Computed values

Crystal; Case; Theory; Shortest adsorbate–surface N–Mo distance [Å]
Zr(NEtMe)4 adsorbed on bare Mo(110); coverage 0.65 per nm², intact; vdW-DF2; 2.42